Calculated properties

Hf2TiS6 (C2/m, No. 12), 2D sheet, N = 2 layers
functional: PET-OMAD-S+D3(BJ) (machine-learned potential)
cleavage energy Ecl: 0.75 J m⁻²

MoSeTe (R3m, No. 160), 2D sheet, N = 4 layers
functional: SevenNet-0+D3(BJ) (machine-learned potential)
cleavage energy Ecl: 0.58 J m⁻²

rhombohedral Bi2Se3 (R-3m), sheet, 1 layer
functional: r²SCAN+D3(BJ)
cleavage energy Ecl: 0.31 J m⁻²

HfSnS2Se2 (Pm, No. 6), 2D sheet, 1 ML
functional: PET-OMAD-S+D3(BJ) (machine-learned potential)
cleavage energy Ecl: 0.56 J m⁻²